r²SCAN run on MgF2 [P42/mnm], cleavage on the (100) plane, rutile-type structure, cut between atomic planes 0.49 Å apart, with F outermost on both sides (remark: on a k-mesh that may miss the band edges) finished: theoretical band gap at a rigid opening of 0.15 Å = 8.02 eV, theoretical band gap at a rigid opening of 0.3 Å = 7.87 eV, theoretical band gap at a rigid opening of 0.45 Å = 7.70 eV, theoretical band gap at a rigid opening of 0.49 Å = 7.65 eV, theoretical band gap at a rigid opening of 0.6 Å = 7.54 eV, theoretical band gap at a rigid opening of 0.8 Å = 7.36 eV
r²SCAN run on rhombohedral Al2O3 [R-3c, No. 167], corundum-type structure, in compression along [0001], other stresses relaxed (remark: on a k-mesh that may miss the band edges) finished: theoretical energy gap E_g when compressively strained by 22% = 3.92 eV
r²SCAN run on (411) twin boundary in rutile TiO2 (remark: from thin grains and few k-points, so it can be tenths of an eV off; the two grains' band edges are offset, which narrows the gap; may depend on the cell's size; a lower structure may exist; the boundary is a wide layer) finished: theoretical Eg = 2.52 eV
HSE06 on r2SCAN geometries run on monoclinic Ga2O3 [C2/m, No. 12], β-gallia-type structure, axes b < c < a, β = 104°, in shear on (100) along [010], other stresses relaxed (remark: past the first instability in r2SCAN; on a coarse k-mesh that may miss the band edges) finished: energy gap E_g at the strain of maximum r2SCAN stress = 3.68 eV
r²SCAN run on hexagonal AlN [P63mc, No. 186], wurtzite structure, in compression along [2-1-10], other stresses relaxed (remark: on a k-mesh that may miss the band edges) finished: theoretical energy gap E_g when compressively strained by 10% = 4.55 eV, theoretical energy gap E_g when compressively strained by 12% = 4.30 eV, theoretical energy gap E_g when compressively strained by 14% = 3.96 eV
r²SCAN run on cubic InP [F-43m, No. 216], in compression along [100], other stresses relaxed (remark: on a k-mesh that may miss the band edges) finished: theoretical energy gap E_g when compressively strained by 22% = 0.00 eV, theoretical energy gap E_g when compressively strained by 24% = 0.00 eV, theoretical energy gap E_g when compressively strained by 26% = 0.00 eV, theoretical energy gap E_g when compressively strained by 28% = 0.00 eV, theoretical energy gap E_g when compressively strained by 30% = 0.00 eV
r²SCAN run on rhombohedral LiTaO3 [R3c, No. 161], LiNbO3-type structure, in shear on (01-12) along [0-111], other stresses relaxed (remark: on a coarse k-mesh that may miss the band edges) finished: energy gap E_g at the strain of maximum r2SCAN stress = 4.17 eV
r²SCAN run on cubic SrTiO3 [Pm-3m, No. 221], cubic perovskite structure, in shear on (001) along [100], other stresses relaxed (remark: in r2SCAN the structure is unstable, or nearly so, even before it's strained; on a k-mesh that may miss the band edges) finished: theoretical bandgap under a shear strain of 17.5% = 1.42 eV, theoretical bandgap under a shear strain of 21% = 1.13 eV, theoretical bandgap under a shear strain of 24.5% = 0.85 eV, theoretical bandgap under a shear strain of 28% = 0.62 eV, theoretical bandgap under a shear strain of 31.5% = 0.45 eV, theoretical bandgap under a shear strain of 35% = 0.36 eV
r²SCAN run on cubic Ge [Fd-3m, No. 227], in shear on (111) along [1-10], other stresses relaxed (remark: on a k-mesh that may miss the band edges) finished: theoretical bandgap under a shear strain of 17.5% = 0.00 eV, theoretical bandgap under a shear strain of 21% = 0.00 eV, theoretical bandgap under a shear strain of 24.5% = 0.00 eV, theoretical bandgap under a shear strain of 28% = 0.00 eV, theoretical bandgap under a shear strain of 31.5% = 0.00 eV
HSE06 on r2SCAN geometries run on tetragonal ZrO2 [P42/nmc, No. 137], tetragonal structure, in shear on (011) along [100], other stresses relaxed (remark: on a coarse k-mesh that may miss the band edges) finished: energy gap E_g at the strain of maximum r2SCAN stress = 5.71 eV
RPBE on rescaled r2SCAN geometries run on hexagonal TaN [P-6m2, No. 187], free-standing 0.57 nm diameter [10-10] nanowire, 12 atoms per repeat, as Ta6N6 (remark: run without spin, though it may be magnetic) finished: theoretical band gap energy E_g = 0.21 eV; vs experimental value: undoped TaN (ε, hexagonal B35): band gap 0 eV (a metal, no gap)
r²SCAN run on cubic PbS [Fm-3m, No. 225], cleavage on the (110) plane, cut between atomic planes 2.11 Å apart, with Pb and S outermost on both sides (remark: on a k-mesh that may miss the band edges) finished: theoretical band gap at a rigid opening of 1.05 Å = 0.73 eV, theoretical band gap at a rigid opening of 1.4 Å = 0.74 eV, theoretical band gap at a rigid opening of 1.9 Å = 0.75 eV, theoretical band gap at a rigid opening of 2.6 Å = 0.74 eV, theoretical band gap at a rigid opening of 3.6 Å = 0.74 eV